Calculated properties

TbNbO4 (I41/amd) by r²SCAN, quasi-harmonic to first order => mean linear thermal expansion at 300 K by r2SCAN 3.2 10⁻⁶/K, mean linear thermal expansion from 300 to 1000 K by r2SCAN 4.1 10⁻⁶/K, mean Grüneisen parameter at 300 K by r2SCAN 0.60, thermal pressure coefficient at 300 K by r2SCAN 1.32 MPa/K, thermal expansion along a at 300 K by r2SCAN -0.9 10⁻⁶/K, thermal expansion along b at 300 K by r2SCAN -0.9 10⁻⁶/K
LaBi2Te4I (R3m), (11-20) surface by r²SCAN+rVV10 => surface energy 0.57 J/m²
Ag2ZnIn2S5 (Cm) by strained cells' levels (r²SCAN, without spin-orbit coupling) => holes' deformation potential 2.4 eV
CsB2PO6 (102) (C2/c) by r²SCAN => surface energy 0.51 J/m²
Cu9Zn5 (R-3m) by r²SCAN => energy of formation -0.04 eV per atom
InSnSb9 (R3m) by r²SCAN+rVV10 => density 6.72 g/cm³, energy above competing phases 36 meV/atom, cohesive energy 2.85 eV/atom, states at Fermi level 0.19 per eV per atom
InSnTe2 (P4/mmm) by r²SCAN+rVV10 => shear modulus 19 GPa, Young's modulus 50 GPa
C15 Laves phase BaPd2 (Fd-3m), (331) surface by r²SCAN+rVV10 => surface energy 1.15 J/m²